Computed values

Mg2AgIn (P4/mmm) / r²SCAN / interband ε2 (0.5 eV) 66 / interband ε2 (0.75 eV) 82 / interband ε2 (1 eV) 67 / interband ε2 (1.25 eV) 28 / interband ε2 (1.5 eV) 17 / interband ε2 (2 eV) 17
LaMgPt (#189) / r²SCAN / interband ε2 (3 eV) 7.4 / interband ε2 (5 eV) 7.0
Ni2RuIr2 (#71) / r²SCAN / interband ε2 (3 eV) 19 / interband ε2 (5 eV) 5.7
HfPt2Zn (#225) / r²SCAN / interband ε2 (3 eV) 7.4 / interband ε2 (5 eV) 8.6
Mg7Ag2Ga (#156) / r²SCAN / interband ε2 (3 eV) 7.1 / interband ε2 (5 eV) 1.7
CuCo2Se4 (C2/m) / r²SCAN / interband ε2 (3 eV) 8.8 / interband ε2 (5 eV) 6.1
LaZnGaAl2 (I-4m2) / r²SCAN / interband ε2 (3 eV) 18 / interband ε2 (5 eV) 6.8
AgAu2Zn (Imm2) / r²SCAN / interband ε2 (0.5 eV) 45 / interband ε2 (0.75 eV) 56 / interband ε2 (1 eV) 25 / interband ε2 (1.25 eV) 12 / interband ε2 (1.5 eV) 7.0 / interband ε2 (2 eV) 3.8
SrInBi (#62) / r2SCAN+rVV10 / interband ε2 (3 eV) 15 / interband ε2 (5 eV) 5.6
CrZnAl2 (#123) / r²SCAN / interband ε2 (3 eV) 14 / interband ε2 (5 eV) 13
Ti7WN8 (#225) / r²SCAN / interband ε2 (3 eV) 2.2 / interband ε2 (5 eV) 5.3
Y8GeP3Se4 (#166) / r²SCAN / interband ε2 (0.5 eV) 2.4 / interband ε2 (0.75 eV) 0.97 / interband ε2 (1 eV) 1.7 / interband ε2 (1.25 eV) 1.7 / interband ε2 (1.5 eV) 2.0 / interband ε2 (2 eV) 5.1
Ba6Au3N2 (#139) / r²SCAN / interband ε2 (0.5 eV) 40 / interband ε2 (0.75 eV) 10 / interband ε2 (1 eV) 10 / interband ε2 (1.25 eV) 13 / interband ε2 (1.5 eV) 8.5 / interband ε2 (2 eV) 5.0
CaY3Ru2 (#123) / r²SCAN / interband ε2 (0.5 eV) 54 / interband ε2 (0.75 eV) 31 / interband ε2 (1 eV) 27 / interband ε2 (1.25 eV) 23 / interband ε2 (1.5 eV) 19 / interband ε2 (2 eV) 12
Sr2CaAu (#63) / r²SCAN / interband ε2 (3 eV) 2.2 / interband ε2 (5 eV) 3.3
Mg2Ag6Al (#136) / r²SCAN / interband ε2 (0.5 eV) 93 / interband ε2 (0.75 eV) 60 / interband ε2 (1 eV) 53 / interband ε2 (1.25 eV) 26 / interband ε2 (1.5 eV) 15 / interband ε2 (2 eV) 10
Ca2Sb (#129) / r2SCAN+rVV10 / interband ε2 (0.5 eV) 0.39 / interband ε2 (0.75 eV) 1.3 / interband ε2 (1 eV) 3.6 / interband ε2 (1.25 eV) 6.2 / interband ε2 (1.5 eV) 4.7 / interband ε2 (2 eV) 5.3
Au3Sn2Sb2 (#12) / r2SCAN+rVV10 / interband ε2 (0.5 eV) 85 / interband ε2 (0.75 eV) 56 / interband ε2 (1 eV) 46 / interband ε2 (1.25 eV) 41 / interband ε2 (1.5 eV) 33 / interband ε2 (2 eV) 27
Sr2GaAl2 (C2/m) / r²SCAN / interband ε2 (0.5 eV) 40 / interband ε2 (0.75 eV) 24 / interband ε2 (1 eV) 20 / interband ε2 (1.25 eV) 20 / interband ε2 (1.5 eV) 19 / interband ε2 (2 eV) 13
Ag3Zr3S8 (R-3m) / r²SCAN / interband ε2 (0.5 eV) 8.4 / interband ε2 (0.75 eV) 2.5 / interband ε2 (1 eV) 2.7 / interband ε2 (1.25 eV) 3.5 / interband ε2 (1.5 eV) 3.4 / interband ε2 (2 eV) 5.0
Sr2Pd3Al4Si (#115) / r²SCAN / interband ε2 (3 eV) 6.0 / interband ε2 (5 eV) 5.1
Sc3Ag2Al (#123) / r²SCAN / interband ε2 (0.5 eV) 54 / interband ε2 (0.75 eV) 37 / interband ε2 (1 eV) 21 / interband ε2 (1.25 eV) 22 / interband ε2 (1.5 eV) 21 / interband ε2 (2 eV) 15
BaPdPtIn2 (#129) / r²SCAN / interband ε2 (3 eV) 7.6 / interband ε2 (5 eV) 4.4
YAgSb2 (#129) / r²SCAN / interband ε2 (0.5 eV) 28 / interband ε2 (0.75 eV) 18 / interband ε2 (1 eV) 13 / interband ε2 (1.25 eV) 14 / interband ε2 (1.5 eV) 17 / interband ε2 (2 eV) 16